According to r²SCAN+rVV10, CoCp2 adsorbed on TiN(111), with a full layer of NH in the places of the next N (molecular adsorption, coverage 1.08 nm⁻²) (remark: an idealized termination) has a deformation energy of the surface of 0.02 eV, a deformation energy of the adsorbate of 0.00 eV, an interaction energy of the deformed adsorbate and surface of -0.61 eV and a nonlocal dispersion term of the adsorption energy of -0.46 eV.

According to transition-state theory on RPBE with r²SCAN+rVV10's prefactor, a single titanium atom on the (110) face of copper (remark: the same calculation in r2SCAN+rVV10 missed its lab check on barriers; the adatom is metastable, as it's lower once it enters or rearranges the surface) has a rate per path of hopping in the second easiest direction (25 °C) of 7.9e-13 s⁻¹, a rate per path of hopping in the second easiest direction (100 °C) of 7.5e-08 s⁻¹, a rate per path of hopping in the second easiest direction (250 °C) of 0.036 s⁻¹ and a rate per path of hopping in the second easiest direction (400 °C) of 51 s⁻¹.

According to LAK + Landauer transport, the fcc Cu(111) / 4 atomic planes of fcc Ir(111) / fcc Cu(111) junction (listed from the bottom up, matched at 13:12:13 surface cells, strained by up to 2.1%, each crystal's close-packed rows turned from the last one's by 16° then 16°, the two leads aligned) (remark: the same calculation in r2SCAN missed its lab check on sharp joins of pure metals; an idealized interface) has a specific resistance of 0.580 fΩ m², a mean electron reflection probability of 39.2 % and a Landauer conductance per area of 0.6764 ×10¹⁵ S/m².

At the DFT (r2SCAN) level, Pt on Zr's site in ZrO2 [P42/nmc] shows a Bader charge of the Pt atom (defect charge +5) of 2.10 e, a Bader charge of the Pt atom (defect charge +4) of 2.05 e, a Bader charge of the Pt atom (defect charge +3) of 1.90 e, a Bader charge of the Pt atom (defect charge +1) of 1.87 e, a Bader charge of the Pt atom (defect charge 0) of 1.67 e and a Bader charge of the Pt atom (defect charge -2) of 0.86 e.

According to HSE06 on r²SCAN geometries, an In atom (bonded to 6 O; 3.26 Å from the defect) at interstitial H (charge -1; as H on metal; nearest metals In at 1.8 Å, In at 2.0 Å, In at 2.8 Å, In at 3.2 Å and In at 3.3 Å) in In2O3 (amorphous) (remark: such values missed their lab check, which had only other elements; a learned potential made the glass; usually not the lowest form at this charge) has a quadrupole coupling C_Q of ¹¹⁵In of 212 MHz.

At the HSE06 ΔSCF on r²SCAN+rVV10 geometries level, a C atom (bonded to H, O and C, and to N of the surface) of intact adsorbed MeCHO on a-Si3N4 with 4.3 NH2/nm² and 4.3 NH/nm² (adsorbate coverage of 0.86 per nm²) (remark: its lab check passed, but had no case like this; one small patch, and a learned potential made the glass; the surface is metastable, as it has a lower form; at best metastable, as a reacted form is lower) shows a core-level C 1s binding energy (from the vacuum level of the adsorbate-free surface, calibrated to one measured line) of 291.18 eV.

According to hybrid DFT (HSE06), Ti adsorbed on free-standing monolayer 1T-HfS2 (remark: such sites, shapes and spins missed their lab check) has a net spin moment (charge +2) of 2 μB, a distance from the Ti atom to its nearest neighbour, S (charge +2) of 2.42 Å, a height of the Ti atom above the sheet's outer atomic plane (charge +2) of 1.27 Å, a Bader charge of the Ti atom (charge +2) of 1.45 e, a net spin moment (charge +1) of 3 μB and a distance from the Ti atom to its nearest neighbour, S (charge +1) of 2.38 Å.

At the transition-state theory on r²SCAN+rVV10 level, the reaction Hf(NMe2)4 → C8H23HfN4* + H* (by C-H scission; Hf(NMe2)4 = tetrakis(dimethylamido)hafnium) at a full inhibitor layer of 2,2,6,6-tetramethyl-3,5-heptanedione (enol) (bound by Hthd → C11H19O2* + ½ H2; 1.9 per nm²) on bare Ru(0001) (1.57 nm² cell, gas at 10 Pa) (remark: not checked against measurements; a product has no bond to the surface, and might desorb; assumes that the H is carried off; with estimated vibrations) shows a log10 of the net rate per site in s⁻¹, ignoring competing reactions (150 °C) of -13.4, a log10 of the net rate per site in s⁻¹, ignoring competing reactions (250 °C) of -12.1 and a log10 of the net rate per site in s⁻¹, ignoring competing reactions (350 °C) of -11.2.

At the DFT-PBEsol level, S segregated at the Σ5 (210)[001] symmetric tilt grain boundary in fcc Ag (one segregated atom for every 0.75 nm² of boundary) (remark: the same calculation in r2SCAN missed its lab check) shows a segregation energy from a substitutional site in bulk Ag (negative if bound) (most stable site) of -0.64 eV.

According to DFT (r2SCAN), Na at the Hf position (Na_Hf) in baddeleyite-type hafnium dioxide (net spin moment: 0 μB for charge -1, 1 μB for charge -2) (remark: one charge is never the lowest (negative U); from an extrapolated curve; such values missed their lab check) has a relaxation energy (charge -1, from the geometry of charge -2) of 2.24 eV and a relaxation energy (charge -2, from the geometry of charge -1) of 4.49 eV.

At the LAK on r²SCAN geometries level, an O atom (bonded to 1 Ga and 2 Zn at 1.83 to 1.94 Å) in a-InGaZnO (In:Ga:Zn = 1:3:6) (sample 3, generated by quenching, no defect introduced) (remark: such values missed their lab check; a learned potential made the glass) shows a quadrupole coupling C_Q of ¹⁷O of 4.94 MHz.

At the DFT (r2SCAN) level, an In atom (with a share of the trapped electrons; neighbours O at 2.10, 2.29 and 2.31 Å; nearest metal In at 3.26 Å; 1.68 Å from the defect) at an O vacancy holding one H (charge -1; as H on metal; the missing O was bonded to 1 In, 1 Ga and 1 Zn; nearest metals In at 1.7 Å, In at 2.0 Å, In at 2.3 Å, Zn at 2.3 Å and Zn at 3.7 Å) in a-InGaZnO (In:Ga:Zn = 5:1:6) (remark: such values missed their lab check, which had only other elements; a learned potential made the glass; the structure isn't a minimum in HSE06; metals trap two of the electrons, and in HSE06 such forms are almost never as stable as charge +1) shows a quadrupole coupling C_Q of ¹¹⁵In of -257 MHz and a field-gradient asymmetry η of 0.77.